Computed values

PET-OMAD-S (machine-learned potential) gives a substitutional Al impurity at the Si site (Al_Si) (site 5 of 11) in PbSi11 (P3m1, No. 156) (1 of 44 replaced) a substitution energy of 0.51 eV.
GGA-PBE predicts that a substitutional Ga impurity at the Ge site (Ga_Ge) in WGeSi (I4mm, No. 107) (1 of 9 replaced) has a substitution energy of -0.22 eV.
PBE+D3(BJ) gives Sc substituting for Ti in TiAsCl (P3m1) (under -1% of biaxial strain in the (0001) plane, 1 in 9) a substitution energy of -0.65 eV.
GGA-PBEsol predicts that a substitutional Al impurity at the Pb site (Al_Pb) in PbCdSTe (R3m, No. 160) (1 of 7 replaced) (remark: doubtful) has a substitution energy of -0.20 eV.
GGA-PBEsol predicts that a substitutional Bi impurity at the Te site (Bi_Te) (site 2 of 2) in ordered MgS0.75Te0.25 (Pm, No. 6) (1 of 4 replaced) has a substitution energy of 2.34 eV.
DFT-LDA gives S substituting for Se (next to 3 Bi) in MnBi2Se2Te2 (P1) (1 in 8) (remark: doubtful: it includes the strain energy of another functional's geometry) a substitution energy of -0.10 eV.
SevenNet-0 (machine-learned potential) gives Ag at a substitutional site (Ag_In) in bcc indium (1 of 32 replaced) a substitution energy of 0.05 eV.
DFT-LDA predicts that a substitutional P impurity at the S site (P_S) (6-fold site) in a sheet of GeBi2S2Te2 (1 of 8 replaced) (remark: doubtful: it includes the strain energy of another functional's geometry) has a substitution energy of 1.52 eV.